r²SCAN gives In2Ti2O7 [C2/m] a static k value of 13.2.

GGA-PBEsol gives Rb4ZnSb2 [R-3m] (remark: doubtful) a static k value of 8.5.

r²SCAN predicts that Cs2Li2ThO4 [C2/m] (constrained to the Rb2Li2ThO4 lattice) has a static k value of 11.4.

r²SCAN gives Na2BeGeSe3S [P1] (-0.75% (001) biaxial strain) a static k value of 9.2.

r²SCAN predicts that Be2SSe [I-42d] has a static k value of 7.3.

GGA-PBEsol gives Tl2SrPbBr6 [R3] a static k value of 11.4.

r2SCAN+D3(BJ) gives BaSr2O3 [P-3m1] a static k value of 23.3.

r²SCAN predicts that BaZnTiSe4 [P4/nbm] has a static k value of 8.4.

r²SCAN gives MgCd5S6 [Cm] (-1.2% (010) biaxial strain) a static k value of 8.4.

r²SCAN predicts that Y3CuSnS7 [P6_3] has a static k value of 15.4.

r²SCAN gives WN2 [P-6m2] (+2.4% (10-10) biaxial strain) a static k value of 14.0.

GGA-PBEsol predicts that LiAgPb2Br6 [R3] has a static k value of 16.6.

GGA-PBEsol predicts that Na4AuIBrCl [P2/m] has a static k value of 7.7.

r²SCAN predicts that Ba3As2O8 [R-3m] has a static k value of 18.5.

r²SCAN gives CdSnO3 [P21/m] (-1.5% uniaxial strain along [010]) a static k value of 9.3.

GGA-PBEsol gives Ra3SrSe4 [Cmmm] a static k value of 14.2.

r²SCAN gives Rb2K2AuICl2 [P2/m] a static k value of 5.9.

GGA-PBEsol predicts that HfO2 [Pmn2_1] has a static k value of 20.8. Measurements on HfO2 (phase not stated) find a static permittivity of 25 (gate dielectric).

r²SCAN predicts that RbZn2AlS4 [I-42m] has a static k value of 9.9.

GGA-PBEsol gives SrAgRhH6 [F-43m] (constrained to the CaAgRhH6 lattice) a static k value of 9.9.

r²SCAN gives RbMgTlF4 [I4mm] (-1.2% (001) biaxial strain) a static k value of 12.8.

GGA-PBEsol predicts that MgSbSe2I [C2/m] (ε_[100] = +1.6%, uniaxial) has a static k value of 27.5.

r²SCAN gives CdHe2TiF6 [Fm-3m] a static k value of 6.5.

r²SCAN gives BaSr2CaS4 [Cmmm] a static k value of 11.3.

GGA-PBEsol gives MgZnHg2S4 [I-42m] (remark: doubtful) a static k value of 13.4.

GGA-PBEsol gives Zn3Te2Cl2 [I2_13] a static k value of 15.1.

GGA-PBEsol predicts that MgCaO2 [R-3m] (-2.4% (0001) biaxial strain) has a static k value of 12.5.

r²SCAN predicts that CsRbAl2S4 [C2] (under uniaxial strain of -3% in the [010] direction, other dimensions fixed) has a static k value of 7.1.

GGA-PBEsol predicts that RbLi2BiBr3Cl3 [P1] has a static k value of 9.1.

r²SCAN predicts that Ba2Y2Ag2S2TeSe3 [Cm] has a static k value of 15.9.

GGA-PBEsol predicts that rock-salt MgSe [Fm-3m] (+3.6% uniaxial strain along [001]) has a static k value of 22.2.

GGA-PBEsol gives AlPTeSe3 [P1] (remark: doubtful) a static k value of 12.4.